First-principles data

r²SCAN+D3(BJ) predicts that NbV3O10 [Pm] has a mass density of 3.812 g/cm^3, a ⟨dNN⟩ of 1.722 Å, an a of 4.093 Å, a b-axis lattice constant of 3.614 Å, a lattice parameter c of 11.95 Å and a β (conventional cell) of 90.31 °. r²SCAN+rVV10 gives tetragonal Ba2O6PbZr [I4/m] (remark: doubtful: the cell is unstable against strain in DFT) a bulk modulus B of 147 GPa. SOGGA11 predicts that tetragonal CaO2Sr [I4_1/amd] has an εs of 39.0. PET-OMat-S (machine-learned potential) predicts that MnIr2Ga [Fm-3m] has a heat of formation of -0.37 eV per atom. PBEsol predicts that trigonal C3Mo4TaV [P3m1] has a volume of 12.2 Å³ per atom. r2SCAN gives monoclinic Ag2AuCl6K3 [C2/m] a volume of 36.9 Å³ per atom. PET-OMat-S (machine-learned potential) gives NbVIr2 [P4/mmm] a bulk modulus B of 255 GPa. HSE06 predicts that orthorhombic CHf3N3Nb [Pmmm] has a Debye characteristic temperature from elastic data of 558.9 K. r2SCAN predicts that cubic Mg4RbSr [F-43m] (cell parameters taken from BaSrMg4) (remark: doubtful) has a DOS near EF (about ±0.2 eV) of 0.768 states/eV per atom. PET-OMAD-S (machine-learned potential) predicts that orthorhombic GaGe3Ti2 [Amm2] (+2.4% equibiaxial strain in (001), other strain components zero) (remark: without LO-TO splitting) has an ω_max(Γ) of 255 cm⁻¹. HSE06 gives Mg4LaSi3 [P4/mmm] (on the lattice of Mg4LaGa3) a theoretical bandgap of 0.00 eV. optPBE-vdW gives hexagonal GaNiY [P-6m2] a theoretical bandgap of 0.00 eV.